DFT results

Formula	Symmetry	Case	Functional	Remark	Result
monoclinic Ga2O3	-	H_i–Ti_Ga complex, 6-fold O-coordinated Ga site, mean distance 2.00 Å, total magnetic moment 0 μB for q = +2 and 1 μB for q = +1, metastable configuration for q = +1	r2SCAN	the pair isn't bound at some charges; the host also self-traps holes; such energies were too low in their lab check	classical (Franck-Condon) emission energy for radiative hole capture at charge +1 1.69 eV
low quartz (SiO2)	-	K_i–C_O complex, spin magnetic moments of 2 and 1 μB in charge states +1 and 0, respectively, metastable in charge state +1	HISS	a lower electronic state was found; such values missed their lab check	vertical optical emission energy, conduction band to defect, charge +1 before capture 4.61 eV; vertical optical transition energy for electron ionization at q = 0 8.51 eV; classical (Franck-Condon) emission energy for radiative hole capture at charge 0 0.47 eV; vertical optical transition energy for hole ionization at q = +1 4.37 eV
rutile GeO2	-	Ni_Ge center, total spin moment of 1 μB in the -1 charge state and 2 μB in the -2 charge state	HISS	such values missed their lab check	vertical optical emission energy, conduction band to defect, charge -1 before capture 1.30 eV; vertical optical transition energy for electron ionization at q = -2 3.69 eV; classical (Franck-Condon) emission energy for radiative hole capture at charge -2 1.35 eV; vertical optical transition energy for hole ionization at q = -1 3.74 eV
rutile TiO2	P42/mnm	Ni on Ti's site, net spin 1 μB at charge +1 and 0 μB at charge 0	HSE06	one charge is never the lowest (negative U); the spin is unsure; the same atoms are lower as another defect; depends on the cell's size; such energies were too low in their lab check	vertical optical emission energy, conduction band to defect, charge +1 before capture 1.96 eV